{"compound": "m-HfO2", "system": "complex formed by Sc substituting for Hf and an O vacancy, charge 0, spin 1/2, on the O site with 3 Hf at a mean 2.08 Å, about C1 symmetry, nucleus: Sc with 6 O at 2.05 to 2.23 Å, part of the defect, 4.1 Å from the atom with the most spin", "method": "PBEsol on HSE06 geometries", "remark": "not checked against measurements", "eQV_zz/h at the ⁴⁵Sc nucleus [MHz]": -28.0}
{"compound": "HfZrO4", "space_group": "Pc", "system": "Sc on Hf's site next to Ta on Hf's site, polar orthorhombic phase, Hf and Zr in alternate (001) planes, charge +1, spin 1/2, about C1 symmetry, nucleus: Sc with 7 O at 2.11 to 2.42 Å, part of the defect, 2.16 Å from the atom with the most spin", "method": "PBEsol on HSE06 geometries", "remark": "not checked against measurements", "eQV_zz/h at the ⁴⁵Sc nucleus [MHz]": -13.6}